Computed values

Q: What does PBEsol on HSE06 geometries give for F on O's site next to Sn on Si's site in α-quartz SiO2 (P3221) (charge 0, spin 1/2, about C1 symmetry, nucleus: F with 1 Si at 1.58 Å, part of the defect, 2.9 Å from the atom with the most spin)?
A: The net spin on the atom (in its Voronoi cell) is 0.001 electrons.

Q: What does r2SCAN+rVV10//rev-vdW-DF2 give for CO adsorbed on the Ru(0001) surface precovered with 9.8 × 10^14 O atoms/cm² (1.02 nm² cell) (remark: the same calculation in rev-vdW-DF2 missed its lab check on clean surfaces)?
A: The adsorption energy (negative if bound) is -1.96 eV and the change in adsorption energy from the clean surface (positive if weaker) is 0.25 eV.